DFT (PBEsol) predicts that Ba3La [Pmm2] (on the lattice of Ba3Sr) (remark: doubtful) has an intrinsic resistivity at 300 K of 140.5 μΩ·cm.
HSE06 hybrid DFT predicts that ordered NiAl0.5Ga0.5 [P4/mmm] has a volume per atom of 11.9 Å³ per atom.
DFT (PBEsol) gives AlLiMoOs [F-43m] (+2.4% biaxial strain in the (001) plane, other dimensions held) an average DOS within approximately ±0.2 eV of the Fermi level of 0.134 states/eV per atom, a strain-induced change in total energy of 20.45 meV atom⁻¹ and a mean in-plane stress (negative in compression) of 9.519 GPa.
HSEsol gives AlBGaP3 [Imm2] a calculated smallest valence-to-conduction band gap at the same k-point of 1.483 eV and a m_h* (harmonic average over directions) of 0.293 m_e.
AK13 gives CCdN2 [R-3m] (+3.6% shear strain between [11-20] and [1-100]) an average ε_∞ of 3.888 and an isotropically averaged refractive index n(λ → ∞) of 1.972.
PET-MAD-S 1.6 (machine-learned potential) gives Al2C [P63/mmc] a volume per atom of 13.5 Å³ per atom.
HSE06 hybrid DFT gives Al2CaSeTe3 [P1] a heat of formation of -1.00 eV/atom.
WC gives F4S3SeZn4 [P1] a calculated smallest valence-to-conduction band gap at the same k-point of 1.998 eV.